Computed values

CaTlO6I in P312, on the lattice of BaTlO6I
functional: DFT-HSE06
mean distance to the closest neighbouring atom: 2.022 angstrom
avg. NN distance at the Ca site (6 neighbors): 2.664 angstrom

Ta₃NbC₄ in Fmm2, #42, on the lattice of NbW3C4
functional: DFT-r2SCAN
mean distance to the closest neighbouring atom: 2.214 angstrom
avg. NN distance at the Ta site (6 neighbors): 2.216 angstrom

In₅AlP₄Bi₂ in P3m1, #156, on the lattice of In5AlP4Sb2
functional: DFT-r2SCAN
mean distance to the closest neighbouring atom: 2.566 angstrom
avg. NN distance at the Bi site (4 neighbors): 2.796 angstrom

Pb4STe3 in P4/mmm, +2% uniaxial strain along [001], other dimensions held
functional: DFT-HSE06
mean distance to the closest neighbouring atom: 3.145 angstrom
minimum first-shell coordination distance d_min of Te: 3.200 angstrom
d_max from Te to its first coordination shell: 3.468 angstrom

Ag₄SeF₂ in I4/mmm, #139, on the lattice of Ag4SF2
functional: HSE06+D3
mean distance to the closest neighbouring atom: 2.200 angstrom
avg. NN distance at the Se site (6 neighbors): 2.419 angstrom

SiMnSe₄ in C2/m, #12, on the lattice of TiMnSe4
functional: r2SCAN+rVV10
mean distance to the closest neighbouring atom: 2.459 angstrom
avg. NN distance at the Si site (6 neighbors): 2.464 angstrom

Cu₃Ag in Pm3̄m, #221, on the lattice of Pt3Ag
functional: DFT-r2SCAN
mean distance to the closest neighbouring atom: 2.809 angstrom
avg. NN distance at the Cu site (12 neighbors): 2.809 angstrom

SrTaNO₂ in Pmc2₁, #26, +2% uniaxial strain along [010], other dimensions held
functional: DFT-HSE06
mean distance to the closest neighbouring atom: 2.091 angstrom
minimum first-shell coordination distance d_min of Ta: 1.884 angstrom
d_max from Ta to its first coordination shell: 2.296 angstrom

ReO₃ in P6/mmm, #191, on the lattice of WO3
functional: DFT-r2SCAN
mean distance to the closest neighbouring atom: 1.983 angstrom
avg. NN distance at the Re site (8 neighbors): 2.032 angstrom

CuAl2-type FeSn₂, +1.5% shear strain between [100] and [001]
functional: DFT-PBEsol
mean distance to the closest neighbouring atom: 2.696 angstrom
minimum first-shell coordination distance d_min of Sn: 2.730 angstrom
d_max from Sn to its first coordination shell: 3.408 angstrom

Ag₅Pd₃Al in Imm2, #44, +2.4% biaxial strain in the (010) plane, other dimensions held
functional: DFT-r2SCAN
mean distance to the closest neighbouring atom: 2.764 angstrom
minimum first-shell coordination distance d_min of Al: 2.679 angstrom
d_max from Al to its first coordination shell: 2.972 angstrom

Co₅GaC₂ in Immm, #71, +1% biaxial strain in the (001) plane, other dimensions held
functional: DFT-PBEsol
mean distance to the closest neighbouring atom: 2.019 angstrom
minimum first-shell coordination distance d_min of C: 1.919 angstrom
d_max from C to its first coordination shell: 2.138 angstrom